When the N–In complex (N(Si)–In(Si)) in diamond cubic Si (Fd-3m) (in the q = 0 charge state) is calculated with r²SCAN (remark: such values missed their lab check; one k-point can split like atoms by about 0.3 eV; the frozen core may make Si's shifts 10 to 20% too large), the initial-state contribution to the Si 2p XPS binding-energy shift from the pristine crystal, averaged over 3 atoms 2.5 Å from the defect centre is 1.09 eV, the initial-state contribution to the Si 2p XPS binding-energy shift from the pristine crystal, averaged over 3 atoms 3.2 Å from the defect centre is -0.37 eV, the initial-state contribution to the Si 2p XPS binding-energy shift from the pristine crystal, averaged over 5 atoms 3.8 Å from the defect centre is 0.16 eV and the initial-state contribution to the Si 2p XPS binding-energy shift from the pristine crystal, averaged over 3 atoms 4.6 Å from the defect centre is 0.04 eV.